Simulation summary

- tetragonal Ni₃Pt₄Ga intermetallic [I4/mmm]: r2SCAN size of the spin moment per platinum atom with spin-orbit interaction included 0.23 μ_B, net μ_spin (SOC) 3.27 μB per formula unit
- tetragonal Ba₂PdAu₃Sb₄ (barium palladium gold antimonide) [P4̄m2]: r2SCAN+rVV10 interband imaginary permittivity ε″ at 3 eV 11, interband imaginary permittivity ε″ at 5 eV 7.5
- cubic Ba₂PtTiO₆ (barium platinum titanium oxide) [Fm3̄m]: r2SCAN maximum oxygen nuclear quadrupole resonance (NQR) frequency 2.45 MHz
- orthorhombic YCuSnSe₃ (yttrium copper tin selenide) [Cmcm]: r2SCAN principal EFG component V_zz at the Y site -0.91 ×10²¹ V/m², electric field gradient asymmetry η at the yttrium nucleus 0.98, principal EFG component V_zz at the Cu site 1.09 ×10²¹ V/m², electric field gradient asymmetry η at the copper nucleus 0.14, absolute value of eQV_zz/h at the copper nucleus 5.77 MHz, maximum copper nuclear quadrupole resonance (NQR) frequency 2.90 MHz
- triclinic C₁₁H₁₀N₂O₂S₂ [P1̄]: r2SCAN+rVV10 conduction-band density-of-states effective mass 3.9 mₑ, conduction band effective density of states N_c at 300 K 1.9e+20 cm⁻³, gap to the next-higher conduction band 0.32 eV, valence-band hole effective mass 8.1 mₑ, m*_DOS,h 9.1 mₑ, effective density of states at the valence band edge at 300 K 6.9e+20 cm⁻³
- YHf2Co3 [P4/mmm]: r2SCAN m(Y) -0.17 μ_B, m(Hf) -0.23 μ_B
- orthorhombic Ca₂LaCu₄Si₄ (calcium lanthanum copper silicide) [Immm]: r2SCAN occupation n_5d per La atom 2.3, centroid of the occupied La 5d PDOS (E_F = 0) -2.48 eV, occupation n_4f per La atom 0.2, centroid of the occupied La 4f PDOS (E_F = 0) -1.81 eV, occupation n_3d per Cu atom 9.7, centroid of the occupied Cu 3d PDOS (E_F = 0) -3.53 eV
- cubic CeCr₂Al₂₀ intermetallic [Fd3̄m]: r2SCAN rigidity modulus 66.6 GPa, elastic modulus (E) 161 GPa, Poisson's ratio ν 0.21, calculated density 3.50 g/cm^3, bulk modulus under hydrostatic loading 93.3 GPa, universal anisotropic index 0.01
- orthorhombic Zr₃PbO (zirconium lead oxide) [Cmcm]: r2SCAN occupation n_4d per Zr atom 3.0, centroid of the occupied Zr 4d PDOS (E_F = 0) -2.17 eV, occupation n_6s per Pb atom 1.4, centroid of the occupied Pb 6s PDOS (E_F = 0) -9.79 eV, occupation n_6p per Pb atom 3.0, centroid of the occupied Pb 6p PDOS (E_F = 0) -3.10 eV
- Hf3Zn2Al3 [Cmcm]: r2SCAN ħω_p 2.86 eV, root mean square (RMS) electron velocity on the Fermi surface 3.93 ×10⁵ m/s, bulk resistivity × electron mean free path 24.9 ×10⁻¹⁶ Ω m², ħω_p,min 2.67 eV, ω_p,max 3.17 eV, resistivity × MFP along the best axis 21.9 ×10⁻¹⁶ Ω m²
- Y3PdAl5 [P-62m]: r2SCAN average volume of yttrium atoms by Bader partitioning 16.5 Å^3, average volume of palladium atoms by Bader partitioning 29.9 Å^3, average volume of aluminum atoms by Bader partitioning 21.2 Å^3
- orthorhombic SrCu₅Ge₂ (strontium copper germanide) [Immm]: r2SCAN principal EFG component V_zz at the Sr site -2.86 ×10²¹ V/m², electric field gradient asymmetry η at the strontium nucleus 0.56, absolute value of eQV_zz/h at the strontium nucleus 21.1 MHz, maximum strontium nuclear quadrupole resonance (NQR) frequency 3.42 MHz, principal EFG component V_zz at the Ge site -5.34 ×10²¹ V/m², electric field gradient asymmetry η at the germanium nucleus 0.27